Computed values

Q: What does hybrid DFT (HSE06) give for Ag2HgSiO4 (Pmn2_1)?
A: The calculated electronic band gap is 1.32 eV.

Q: What does DFT (r2SCAN) give for a neutral vacant O site in Sr6HfO8 (Fm-3m) (O-rich growth conditions)?
A: The energy of formation is 6.80 eV.

Task: estimate the r2SCAN+U result for ZrW7Si16O48 (C2).
Answer: enthalpy of formation -2.74 eV/atom

Task: estimate the DFT (r2SCAN) result for the (10-1) surface of Mn2Al2As (C2/m).
Answer: electron work function 4.41 eV